First-principles data

Compound & Symmetry & Case & Functional & Remark & Result \\
\hline
CH3CH adsorbed on Ru(10-15) & - & - & optB88-vdW//rev-vdW-DF2 & the same calculation in rev-vdW-DF2 missed its lab check & ΔE_form (ref. CH4(g) and H2(g)) 0.89 eV \\
Cu4RbSe3 & P4/mmm, tetragonal & at the r2SCAN equilibrium geometry & r2SCAN+SOC & - & ballistic-limit conductance per cross-sectional area, current crossing the (001) plane 0.0797 ×10¹⁵ S/m²; ballistic-limit conductance per cross-sectional area, current crossing the (100) plane 0.277 ×10¹⁵ S/m²; ballistic-limit conductance per cross-sectional area, current crossing the (110) plane 0.258 ×10¹⁵ S/m²; ballistic-limit conductance per cross-sectional area, current crossing the (101) plane 0.263 ×10¹⁵ S/m²; ballistic-limit conductance per cross-sectional area, current crossing the (111) plane 0.252 ×10¹⁵ S/m² \\
α-cristobalite SiO2(101) with 4.9 single silanols per nm² & - & surface O atom (bonded to Si, and to Hf of the adsorbate; 0.3 Å below the adsorbate-free surface's top heavy atom) beside the adsorbed product of the step O-Hf(NEtMe)3* + NH3 → O-Hf(NH2)(NEtMe)2* + HNEtMe (earlier: Hf(NEtMe)4 binds at O-H and loses NEtMe as HNEtMe), coverage 0.61 per nm² & PBEsol ΔSCF on r2SCAN+rVV10 geometries & its lab check passed, but had no case like this; the product may have lower forms & O 1s core-level binding energy (CLBE, from the surface's pre-adsorption vacuum level, aligned to one measured peak) 536.40 eV; EB(O 1s) − EB(substrate O 1s) -1.54 eV \\
gaseous PtHMe2 & - & name: hydridodimethylplatinum & ωB97M-V//ωB97X-D3(BJ) & not checked against measurements & electron affinity (adiabatic) 2.07 eV \\
interstitial N at the (131) twin boundary in C54 TiSi2 & - & 1.37 solute atoms per nm², with a the shortest axis and c the longest & RPBE & not checked against measurements & segregation energy at the most favorable site relative to the corresponding bulk TiSi2 site, negative if segregating -0.96 eV \\
surface reaction CH3CH2C_ads → CH3CHC_ads + H_ads on single-crystal Co(0001) & - & - & harmonic transition-state theory on RPBE//rev-vdW-DF2 & - & log10 of the rate constant of the forward reaction in s⁻¹ at 200 °C 5.3; log10 of the rate constant of the forward reaction in s⁻¹ at 300 °C 6.6; log10 of the rate constant of the forward reaction in s⁻¹ at 400 °C 7.5; log10 of the reverse reaction rate per site in s⁻¹ at unit coverages and 300 °C 8.0 \\
amorphous In-Ga-Zn oxide (In:Ga:Zn = 3:1:2) & - & O atom (bonded to 2 In, 1 Ga and 1 Zn; 3.09 Å from the defect) at interstitial H (charge -1; as H on metal; nearest metals Ga at 1.8 Å, In at 1.8 Å, Zn at 2.9 Å, In at 3.0 Å and In at 3.3 Å) & LAK on r2SCAN geometries & such values missed their lab check; a learned potential made the glass; usually not the lowest form at this charge & C_Q (e²qQ/h) of ¹⁷O -1.41 MHz \\
oxygen as an interstitial impurity at the asymmetric 35.4° Σ27 boundary (1 -4 1)∥(-11 -4 5) of bcc molybdenum & - & site at rank 36 of 87 in descending stability according to a machine-learned interatomic potential, solute atoms per area 0.79 nm⁻² & RPBE & not checked against measurements & segregation energy relative to the most stable bulk Mo site (negative = bound) -1.47 eV \\
O solute at the Ir(111)∥BLG coincidence-lattice interface & - & 1 solute atom/0.83 nm², supercell matching 13:16 surface cells, rotation θ = 13.9°, ε(graphene) = -0.5%, -0.5% & r2SCAN+rVV10 & not checked against measurements; an idealized interface, with no sites tried inside the graphene & solute binding energy at the most stable site relative to a substitutional site in bulk Ir, negative if bound -3.70 eV \\
SiMe3Cl adsorbed on Si(100)-(2×1), with one NH2 and one H on each dimer, and every NH2 on the same side of the row & - & coverage 0.85 per nm², intact & HSE06-D3//r2SCAN+rVV10 & not checked against measurements & adsorption energy, negative when adsorption is favourable -0.51 eV \\
an isolated pair of neutral Hf and Re atoms & - & lowest electronic state found, positive if the Re end is positive & scalar-relativistic r2SCAN & - & μ at 1 Å separation -2.64 D; μ at 1.1 Å separation -2.81 D; μ at 1.2 Å separation -2.79 D; μ at 1.3 Å separation -2.60 D; μ at 1.4 Å separation -2.34 D; μ at 1.5 Å separation -2.14 D \\
the gas-phase silylation Al(CH3)2Cl + SiHCl3 → Al(SiCl3)(CH3)2 + HCl & - & - & transition-state theory with Eckart tunneling on PW6B95-D3(BJ)//ωB97X-D3(BJ) & not checked against measurements & log10 of the high-pressure-limit rate constant (cm³ molecule⁻¹ s⁻¹) at 100 °C -35.7; log10 of the high-pressure-limit rate constant (cm³ molecule⁻¹ s⁻¹) at 200 °C -31.2; log10 of the high-pressure-limit rate constant (cm³ molecule⁻¹ s⁻¹) at 300 °C -28.3; log10 of the high-pressure-limit rate constant (cm³ molecule⁻¹ s⁻¹) at 400 °C -26.2 \\
I atom transfer from adsorbed SiHI2 to the Si-terminated Mo3Si(110) surface, leaving SiHI* & - & - & RPBE//rev-vdW-DF2 & - & ETS − EIS, with the adsorbed reactant as initial state 0.23 eV \\
reaction Ca(O2CH)2(g) → Ca(O2CH)(g) + O2CH(g) & - & - & r2SCAN-D4//ωB97X-D3(BJ) & not checked against measurements & bond dissociation energy at 0 K 5.51 eV \\
H atom transfer from adsorbed CH3CH2C to the Si-terminated NiSi2(111) surface, leaving CH3CHC* & - & - & r2SCAN+rVV10//rev-vdW-DF2 & the same calculation in rev-vdW-DF2 missed its lab check & ETS − EIS, with the adsorbed reactant as initial state 0.79 eV \\
low-density a-InGaZnO4 (ρ = 4.75 g/cm³) & - & O atom (bonded to 1 In and 3 Zn; 3.62 Å from the defect) at an O vacancy holding one H (charge +1; as H on metal; the missing O was bonded to 2 In and 1 Ga; nearest metals Ga at 1.8 Å, In at 2.3 Å, In at 2.4 Å, Ga at 3.3 Å and Zn at 3.4 Å) & HSE06 on r2SCAN geometries & such values missed their lab check; a learned potential made the glass & C_Q (e²qQ/h) of ¹⁷O 3.21 MHz \\
hydroxylated w-ZnO(0001) with a bridging OH coverage of 5.6 nm⁻² & - & surface Zn atom (bonded to 3 O, and to Cl of the adsorbate; 1.3 Å below the adsorbate-free surface's top heavy atom) beside intact adsorbed MoO2Cl2, θ = 0.92 nm⁻² & r2SCAN ΔSCF on r2SCAN+rVV10 geometries & its lab check passed, but had no case like this; the slab has an unscreened polarization field; partly dissociated, with a bond stretched by over 18%; the slab's own field lowers the top's lines by roughly 0.2 eV against the substrate's; its calibration, in a metal, may not carry over; a bond of the surface opens & Zn 2p3/2 core-level binding energy (CLBE, from the surface's pre-adsorption vacuum level, aligned to one measured peak) 1024.44 eV \\
alpha-Al2O3 & - & Br substituting for O (Br_{O}), q = +1 & r2SCAN & such values missed their lab check, which had only other elements & initial-state contribution to the Al 2p XPS binding-energy shift from the pristine crystal, averaged over 2 atoms 2.2 Å from the defect centre 0.54 eV; initial-state contribution to the Al 2p XPS binding-energy shift from the pristine crystal, averaged over 2 atoms 2.3 Å from the defect centre 0.72 eV \\
gaseous CH2FCN⁻ & - & doublet, much stretched, anion of: fluoroacetonitrile & ωB97X-D3(BJ) & - & ZPVE 0.908 eV; lowest harmonic frequency 95 cm⁻¹; highest ν_harm 3338 cm⁻¹ \\
bare TiN(100) & - & reaction MoOF4 → MoOF3* + F* at a full inhibitor layer of butanethiol (bound by BuSH → C4H9S* + ½ H2; 5.6 per nm²), 1.78 nm² cell, gas at 10 Pa & transition-state theory on rev-vdW-DF2//r2SCAN+rVV10 & not checked against measurements; from a constrained structure, not a true saddle; its electronic state is in doubt; other bonds change too; the adsorbed precursor is ionized, so this holds only at about one per cell; the inhibitors move aside, over an unknown barrier; the reference layer relaxed to a lower form; the top may be a constrained point on the way into the layer; with estimated vibrations & log10(r_net / s⁻¹) per site at 250 °C, competing reactions neglected -10.2; log10(r_net / s⁻¹) per site at 400 °C, competing reactions neglected -8.1; log10(r_net / s⁻¹) per site at 550 °C, competing reactions neglected -8.7 \\
I adsorbed on clean Cu(111), coverage 13.7 nm⁻² & - & reaction I(g) → I(surface), 0.66 nm^2 surface supercell & rev-vdW-DF2//r2SCAN+rVV10 & r2SCAN+rVV10 missed its lab check; a rebuilt layer, which a real surface needn't reach; r2SCAN+rVV10's magnetism here may be an artefact & average reaction energy from zero to this coverage -2.06 eV \\
wurtzite AlN alloyed with Y at 16.7% of the cation sites & - & (0001) layer, -1% biaxial strain, one quasi-random Al40Y8N48 structure, lowest polarization-inversion path found with no constraint on the path, 48 formula units & LDA & not checked against measurements & ferroelectric switching barrier 64.4 meV per formula unit \\
gaseous Me-amd⁻ & - & singlet, anion of: the neutral radical of the N,N'-dimethylacetamidinato ligand & ωB97X-D3(BJ) & - & ZPVE 3.479 eV \\
cubic BAs & F-43m & interstitial C & HSE06 & a lower state may be missing; this method missed its lab check on levels & spectral width of the emission at T = 300 K (h⁺ capture, initial q = -1) 0.30 eV \\